First-principles data

When cubic Lu₃Cu₃Sb₄ in I-43d, #220 is calculated with r²SCAN+rVV10, the magnetic moment per atom is 0.00 μB/atom.
When Bi2CoIrSe2 in P212121 is calculated with r²SCAN+rVV10, the magnetic moment per atom is 0.00 μB/atom.
When HfAuIn in P63mc is calculated with r²SCAN, the magnetic moment per atom is 0.00 μB/atom.
We ran r²SCAN on orthorhombic ZrWSi in Pnma, #62 and found that its magnetic moment per atom is 0.00 μB/atom.